Crystal; Space group; Case; Theory; Remark; Result
amorphous Ga-Zn oxide (Ga:Zn = 1:2); -; "Zn atom (neighbours O at 1.90, 1.96 and 2.02 Å; nearest metal Zn at 2.79 Å; 1.71 Å from the defect) with the most spin in its sphere at an O vacancy (charge +1; the missing O was bonded to 4 Zn; nearest metals Zn at 1.7 Å, Zn at 2.1 Å, Zn at 2.1 Å, Zn at 2.6 Å and Zn at 3.2 Å)"; r²SCAN; "not checked against measurements; a learned potential made the glass; the isotropic part lacks core polarization; this form is never the stable one in HSE06"; "isotropic ⁶⁷Zn hyperfine coupling 315 MHz; principal ⁶⁷Zn hyperfine value (smallest in size) 303 MHz; principal ⁶⁷Zn hyperfine value (middle in size) 306 MHz; principal ⁶⁷Zn hyperfine value (largest in size) 335 MHz"
reaction star-C4* → CCC* + C* on Al/Rh-terminated RhAl(110); -; star-C4: three bare carbon atoms around a fourth; harmonic transition-state theory on RPBE//rev-vdW-DF2; -; "log10 of the forward rate constant in s⁻¹ (200 °C) 4.7; log10 of the forward rate constant in s⁻¹ (300 °C) 6.3; log10 of the forward rate constant in s⁻¹ (400 °C) 7.3; log10 of the backward rate constant in s⁻¹ (300 °C, per site at unit coverages) 3.0"
gaseous Mo(MeCp)(NO); -; name: (methylcyclopentadienyl)(nitrosyl)molybdenum; ωB97M-V//ωB97X-D3(BJ); -; root-mean-square radius of the extra electron's orbital in the relaxed anion 2.1 Å
cubic Rh; Fm3̄m, #225; freestanding 0.19 nm thick membrane with (100) surface orientation, made, 1 monolayer; RPBE on rescaled r²SCAN geometries; -; "largest atomic magnetic moment 1.42 μB; net sum of the atomic magnetic moments (per 1-atom cell) 1.42 μB"